First-principles data

V_O + NH complex near the a-HfO₂/a-InGaZn₄O₇ interface, 0.6 Å into the amorphous InGaZn4O7 from interface 1 by HISS (remark: one site in one model; the passivant doesn't stay bonded at the defect; includes a wider rearrangement of the stack; an unsure charge correction; its depth differs with its charge; the same calculation in HSE06 missed its lab check) => transition level above valence band of amorphous InGaZn4O7 (+6/0) 2.35 eV